formula	system	functional	remark	C_Q(¹¹⁵In) [MHz]
amorphous InGaZnO4 of low density (5.24 g/cm³)	In atom (bonded to 5 O; 3.94 Å from the defect) at interstitial H (charge +1; as a hydroxyl; nearest metals Ga at 2.4 Å, Zn at 2.4 Å, In at 3.1 Å, Ga at 3.3 Å and Ga at 3.3 Å)	LAK on r2SCAN geometries	such values missed their lab check, which had only other elements; a learned potential made the glass	355